Computed values

Q: What does r2SCAN give for TiMo3B4 (space group Amm2) (remark: +0.30 eV on another face)?
A: The ΔEad(H₂O) − ΔEad(NH₃) from DFT with r²SCAN is 0.099 eV.